Calculated properties

formula	functional	remark	200 °C forward rate constant, log10(k/s⁻¹)	300 °C forward rate constant, log10(k/s⁻¹)	400 °C forward rate constant, log10(k/s⁻¹)	300 °C reverse rate constant per site at unit coverages, log10(k/s⁻¹)	base-10 logarithm of the reactive sticking coefficient at 300 °C
CH2CO(a) → CH2C(a) + O(a) on the Rh(100) facet	harmonic transition-state theory on r2SCAN+rVV10//rev-vdW-DF2	the same calculation in rev-vdW-DF2 missed its lab check on barriers	0.2	2.5	4.1	1.1	0.0